Simulation summary

formula & space group & case & theory & remark & result \\
\hline
cubic spinel indium zinc sulfide & - & - & PBE+D3(BJ) & - & hole mass (harmonic mean over directions) 0.917 m_e \\
Sn3SSe5 & Cm, monoclinic & free-standing 2D crystal, 2 layers thick & PBE+D3(BJ) & - & hole mass (harmonic mean over directions) 0.386 m_e \\
SnBiSbTe4 & R3m, rhombohedral & - & r²SCAN & - & hole mass (harmonic mean over directions) 0.070 m_e \\
Zn5S2Te3 & R3m, rhombohedral & - & AM05 & - & hole mass (harmonic mean over directions) 0.218 m_e \\
Hg3BiSbS2Cl8 & Cm, monoclinic & - & SCAN & - & hole mass (harmonic mean over directions) 2.903 m_e \\
MgZnCd4O6 & Cm, monoclinic & - & r²SCAN & - & hole mass (harmonic mean over directions) 0.435 m_e \\
La2ScAlO6 & R-3, rhombohedral & - & optB88-vdW & - & hole mass (harmonic mean over directions) 1.032 m_e \\
CdTeMoO6 & P-421m & - & GGA-PBE & doubtful & hole mass (harmonic mean over directions) 1.873 m_e \\
H2NiO2 & P-3m1 & sheet, 2 layers & DFT-LDA & - & hole mass (harmonic mean over directions) 1.141 m_e; largest spin moment on one atom 1.577 μB \\
Sn2S3Se & Cm & sheet, 2 layers & DFT-LDA & - & hole mass (harmonic mean over directions) 0.426 m_e \\
WMoS2Se2 & Cm, monoclinic & free-standing 2D crystal, 5 layers thick & r²SCAN+D3(BJ) & - & hole mass (harmonic mean over directions) 0.819 m_e \\
HfPt2Se6 & C2/m & - & GLLB-SC & doubtful: the gap is so narrow that the bands may be inverted & hole mass (harmonic mean over directions) 0.377 m_e \\
AlGaP2 & Cm, monoclinic & - & GGA-PBEsol & - & hole mass (harmonic mean over directions) 0.272 m_e \\
Ge2PBr & Pmn21, orthorhombic & - & rev-vdW-DF2 & - & hole mass (harmonic mean over directions) 0.425 m_e \\
CsRbTl2BrCl5 & Imm2, orthorhombic & - & GGA-PBEsol & - & hole mass (harmonic mean over directions) 0.556 m_e \\
Ba2BiNbO6 & I4/m, tetragonal & - & GGA-PBEsol & - & hole mass (harmonic mean over directions) 0.393 m_e \\